Calculated properties

OrbMol (a learned potential, on PBE0 structures) predicts that the oxidative addition of the H3Ge–NHSiH3 bond to Si(SH)(NH2) has a binding energy Eb of the complex of 21.79 kJ mol⁻¹, an insertion barrier relative to separated reactants of 26.02 kJ mol⁻¹ and an energy of reaction of -183.63 kJ mol⁻¹.
PET-MAD (a learned potential) predicts that a Σ19(116) grain boundary in Cu with C in hole 1 and C in hole 3 and C for its roomy atom has a grain boundary segregation energy per defect of -0.77 eV, a grain boundary energy of -0.155 J m-2 and a grain boundary expansion of 0.749 Å.
PET-MAD (a learned potential, grain ang: 22, relaxed ang: 16) gives a Σ = 3 (112) boundary in elemental copper a grain boundary energy of 0.647 J m-2 and a grain boundary expansion of 0.0928 Å.
a tunnelling model on HSE06 + SOC gives the tin impurity occupying silicon site 1 in plane 2, surrounded by 4 Si, at an amorphous Pt0.50Si0.50 contact on silicon (sample 2) a log10 of the specific contact resistivity in Ω·cm² of -8.51.